First-principles data

Q: What does HISS give for SnPb3STeSe2 in Pmm2, orthorhombic (remark: doubtful: it includes the strain energy of another functional's geometry)?
A: The mixing enthalpy with respect to Pmm2 SnPb3STe3 and Pmm2 SnPb3SSe3 is 7.778 meV atom⁻¹.